First-principles data

A vacancy–hydrogen defect pair (V_Zn–H_i) in zinc monoxide (ZnO) (charge 0, spin 1/2, about C1 symmetry, nucleus: Zn with 4 O at 1.94 to 2.00 Å, 2.0 Å from the atom with the most spin, the higher in isotropic coupling's size of 2 such) was studied in HSE (remark: the isotropic part lacks core polarization), where its a_iso(⁶⁷Zn) equals -19.7 MHz and its axial component (A∥ − A_iso)/2 of the ⁶⁷Zn hyperfine tensor equals -1.92 MHz.